Calculated properties

## SiH2(NHtBu)2 adsorbed on bare Ti(0001), molecular adsorbate, areal density 0.64 nm⁻²
r²SCAN+rVV10 results
remark: the slab's magnetism is unchecked; the slab's magnetism is probably much exaggerated; at best metastable, as a reacted form is lower in r2SCAN+rVV10; some Bader basins are ill defined
net Bader charge on the adsorbate: -1.41 e